First-principles data

crystal	theory	remark	hop frequency per pathway in the easiest direction at 25 °C [s⁻¹]	hop frequency per pathway in the easiest direction at 100 °C [s⁻¹]	hop frequency per pathway in the easiest direction at 250 °C [s⁻¹]	hop frequency per pathway in the easiest direction at 400 °C [s⁻¹]
a single C adatom on W(211)	transition-state theory on PBEsol	the same calculation in r2SCAN+rVV10 missed its lab check on barriers	0.00083	1.3	5900	610000